decomposition of surface-bound Ru(cyclo-CH₂CHCHCHCHCH)(CO)₃ to adsorbed Ru(CO)₃ and adsorbed cyclo-CH₂CHCHCHCHCH on ruthenium (10-11) by harmonic transition-state theory on rev-vdW-DF2 (remark: this method missed its lab check on barriers; the barrier may be too low, as DFT didn't follow the whole path) -> log10 of the forward rate constant in s⁻¹ (200 °C) 11.4, log10 of the forward rate constant in s⁻¹ (300 °C) 11.8, log10 of the forward rate constant in s⁻¹ (400 °C) 12.1
surface reaction NH₃* + F* ⟶ NH₂* + HF* on the Mo(110) slab by harmonic transition-state theory on rev-vdW-DF2 (remark: this method missed its lab check on barriers) -> log10 of the forward rate constant in s⁻¹ (200 °C, per site at unit coverages) 2.7, log10 of the forward rate constant in s⁻¹ (300 °C, per site at unit coverages) 4.3, log10 of the forward rate constant in s⁻¹ (400 °C, per site at unit coverages) 5.5, log10 of the backward rate constant in s⁻¹ (300 °C, per site at unit coverages) 10.7
Mo(NH)I* decomposition to MoNI* + H* over Mo/N-terminated β-Mo₂N(001) by harmonic transition-state theory on r²SCAN+rVV10//rev-vdW-DF2 (remark: the same calculation in rev-vdW-DF2 missed its lab check on barriers; the program warned about an electronic state) -> log10 of the forward rate constant in s⁻¹ (200 °C) 2.7, log10 of the forward rate constant in s⁻¹ (300 °C) 4.5, log10 of the forward rate constant in s⁻¹ (400 °C) 5.8, log10 of the backward rate constant in s⁻¹ (300 °C, per site at unit coverages) 2.9
reaction Rh(cod)(Cp)* + O* → Rh(cyclo[CH2CH2CHCHCH2CHCHCH])(Cp)* + OH* on Rh(111) precovered with 7.6 O per nm², 1.57 nm² cell, cod: 1,5-cyclooctadiene by harmonic transition-state theory on optB88-vdW//rev-vdW-DF2 (remark: the same calculation in rev-vdW-DF2 missed its lab check on clean surfaces' barriers; the layer rearranges into a higher form than its reference, and a lower one may exist; the search may have missed a lower arrangement of the layer; may be too fast, as any rise to the separated fragments isn't counted) -> log10 of the forward rate constant in s⁻¹ (200 °C, per site at unit coverages) 6.3, log10 of the forward rate constant in s⁻¹ (300 °C, per site at unit coverages) 7.6, log10 of the forward rate constant in s⁻¹ (400 °C, per site at unit coverages) 8.5